First-principles data

- RbLiHgF6 (11-20) (P312), t_film = 10.8 Å: MS0 ionization potential 8.0 eV
- Hf2TiS4Se2, 2D slab: r²SCAN ionization potential 6.1 eV
- PbCN2 (lead carbodiimide) (Pnma), 2D slab, number of layers: 1: rev-vdW-DF2 ionization potential 4.6 eV
- SnGe (10-11) (P6_3/mmc), 10.9 Å film with H-terminated surfaces: HSEsol (remark: doubtful: this k-mesh is coarse for a metal) ionization potential 4.7 eV